Calculated properties

Ag2SiTe3 [Cm], strained +4.5% in shear between [100] and [010]
functional: DFT-HSE06
calculated band gap: 0.00 eV

ordered Hf0.75Ti0.25Se1.25Te0.75 [P3m1]
functional: rev-vdW-DF2
E_form: -1.10 eV per atom

Ca2LiGa3Al4 [P-4m2]
functional: DFT-PBEsol
E_form: -0.32 eV per atom

CHN [I4mm]
functional: optB88-vdW
E_form: 0.24 eV per atom

As4Te3 [R-3m], -2.4% isotropic strain within the (0001) plane
functional: rev-vdW-DF2
V/N: 25.5 Å3/atom

Bi3Cu2Ge2P [C2]
functional: PET-MAD-S 1.6 (machine-learned potential)
V/N: 26.1 Å3/atom

MnNi2V [I4/mmm]
functional: DFT-PBEsol
remark: doubtful
incompressibility: 213 GPa

Co2IrW [Cmcm], +1.6% isotropic strain within the (010) plane
functional: DFT-PBEsol
density of electronic states g(E) within roughly 0.2 eV on either side of the Fermi level: 0.807 states/eV per atom
spin polarization near the Fermi level: 1.14 %
largest local spin magnetic moment μ_spin: 0.333 μB
energy difference ΔE with respect to the unstrained lattice: 12.04 meV atom⁻¹
mean in-plane normal stress in the tension-positive convention: 9.657 GPa

Al2Ir [Fm-3m]
functional: SCAN
density of electronic states g(E) within roughly 0.2 eV on either side of the Fermi level: 0.397 states/eV per atom
avg. Fermi velocity v_F: 8.861 10⁵ m/s

Hf3In3Zr2 [Immm]
functional: MACE-MPA-0 (machine-learned potential)
wavenumber of the lowest-lying optical phonon at the Brillouin zone centre (negative if imaginary): 70.06 1/cm

SrAl2PtO6 [R-3]
functional: DFT-PBEsol
shear sound speed (polycrystalline): 3.287 km/s
Debye temperature from elastic wave velocities: 465.1 K

BaCl6V [R-3]
functional: GAM
largest local spin magnetic moment μ_spin: 1.252 μB

Ba2GdO6Sb double perovskite
functional: DFT (LDA)
net spin moment: 0.70 μ_B/atom

ordered ZnGeAs1.5P0.5 [C2]
functional: DFT-r2SCAN
hole effective mass (harmonic mean over directions): 0.136 m_e

AsO4Y [P21/c]
functional: DFT-PBEsol
E_form: -2.31 eV per atom

Hg4Se5TeZn2 [P3m1]
functional: PET-OMat-S (machine-learned potential)
E_form: -0.31 eV per atom